Simulation summary

compound  space group  theory  result
Al1 La1 Pd1 Pt1  R3m  r2SCAN  reflectance (450 nm) 48 %; reflectance (550 nm) 46 %; reflectance (633 nm) 59 %; reflectance (650 nm) 59 %
BaPdGa3  I4mm  r2SCAN  colour CIELAB (L*) 84; colour CIELAB (a*) -1; colour CIELAB (b*) 11; colour CIELAB (C*) 11
C16H18Cl2N2Pd  P-1  HSE06  calculated band gap 3.38 eV
K3NaHf2O6  C2/m  r2SCAN  distance to the next valence band 0.00 eV
MnPt2Au6  C2/m  r2SCAN  field gradient Vzz (Mn) 1.85 ×10²¹ V/m²; field gradient's asymmetry (Mn) 0.31; quadrupole coupling size (Mn) 14.7 MHz; highest NQR line (Mn) 4.34 MHz
Mg5 Ni6 Sn1  Cmmm  r2SCAN  volume 14.0 Å³/atom
Sr2BiNiO6  I4/m  r2SCAN+U  formation energy -1.94 eV/atom
Ge1 Mn1 Sc1  Pnma  r2SCAN  electrons per atom (filled shells, Ge 4p) 3.6; band centre from the Fermi level (filled shells, Ge 4p) -2.97 eV
Ba1 F8 Hg2 Li1  P-1  r2SCAN  magnetic moment 0.08 μB/atom
Cs2 S4 Sm1 Y1  P2/m  r2SCAN+rVV10  formation energy -2.16 eV/atom
PbGe4O9  C2  HSE06  calculated band gap 5.30 eV
O6 Pt1 Ra2 Sc1  Fm-3m  r2SCAN  magnetisation 0.083 T; spin polarisation at Fermi level -99 %